r²SCAN+rVV10 on rescaled PBEsol geometries predicts that tungsten as a solute on the (111) face of copper [#225] (unreconstructed stepped (557) surface with 12.4 Å wide terraces and close-packed A-type steps ({100}-type microfacets), one W every 7.6 Å along the step direction) (remark: not checked against measurements) has an energy gain on moving from the preferred terrace site to the preferred step site (positive if more stable at the step) of 0.28 eV, a change in step energy per unit length on moving W from the terrace to the step of -37 meV/Å, a log₁₀ of the step/terrace Boltzmann population ratio per site at 25 °C (lowest-energy site of each, dilute limit) of 4.8, a log₁₀ of the step/terrace Boltzmann population ratio per site at 200 °C (lowest-energy site of each, dilute limit) of 3.0 and a log₁₀ of the step/terrace Boltzmann population ratio per site at 400 °C (lowest-energy site of each, dilute limit) of 2.1.